| Formula | System | Theory | Remark | Result |
|---|---|---|---|---|
| a-Al2O3 (7.2 OH/nm²) | reaction [C6H5N]H* + InCp → [C6H5N]In* + CpH (InCp = (cyclopentadienyl)indium) at a full inhibitor layer of aniline (bound by aniline + OH* → C6H6N* + H2O; 4.5 per nm²), less one molecule per cell,, cell footprint 1.11 nm² | r2SCAN+rVV10 | one patch of a glass that a learned potential made; the slab has a lower form | Bader charge on the reacting N atom in the transition state -1.60 e; Bader charge on the reacting H atom in the transition state 0.31 e; Bader charge on the reacting In atom in the transition state 0.69 e; Bader charge on the reacting C atom in the transition state -0.16 e |
| TiN (100), bare | reaction [C6H5N]H* + ZnEt2 → [C6H5N]ZnEt* + C2H6 (ZnEt2 = diethylzinc) at a full inhibitor layer of aniline (bound by aniline → C6H6N* + ½ H2; 4.5 per nm²), less one molecule per cell,, cell footprint 1.78 nm² | r2SCAN+rVV10 | - | Bader charge on the reacting N atom in the transition state -1.33 e; Bader charge on the reacting H atom in the transition state 0.37 e; Bader charge on the reacting Zn atom in the transition state 0.96 e; Bader charge on the reacting C atom in the transition state -0.34 e |